With r2SCAN meta-GGA, we obtain for a (001) thin film of germanium oxide (thickness: approx. 10 Å) a VBM depth below vacuum of 8.73 eV.

With HSE06 hybrid DFT, we obtain for F1 O3 Se1 Y1(001) (P21/c, monoclinic) (film thickness 3.5 Å) a VBM depth below vacuum of 8.37 eV.

With HSE06+D3(BJ), we obtain for an atomically thin sheet of platinum ditelluride (P63mc, hexagonal) (2-layer) (remark: doubtful) a VBM depth below vacuum of 4.40 eV.

Calculations on an atomically thin sheet of Ga2 Mg1 Te4 (R-3m, rhombohedral) (1-layer slab) with r²SCAN+D3(BJ) yield a VBM depth below vacuum of 4.65 eV.